DFT results

formula & symmetry & functional & result \\
\hline
Sc4Pt2Zn5 & P2/m & r²SCAN & N(E$_F$) with SOC 0.54 per eV per atom; cohesive energy including spin-orbit coupling 3.68 eV atom⁻¹ \\
tetragonal PdPt$_{14}$W & P4/mmm, tetragonal & r²SCAN & unscreened intraband plasma energy 4.65 eV; lowest bare plasma energy over all polarisations 4.09 eV; plasmonic quality factor −ε$_1$/ε$_2$ at 633 nm 0.87; percentage of solar radiation absorbed by an opaque slab 23 %; luminous transmittance T$_{lum}$ for a 10 nm thin film 14 %; bandwidth of hyperbolic dispersion 0.00 eV \\